Calculated properties

| crystal | theory | shortest distance across [Å] | interface dipole [eV] |
|---|---|---|---|
| Im-3m Ta(110) on P4mm PbTiO3(100) | r2SCAN+rVV10 | 2.03 | 1.54 |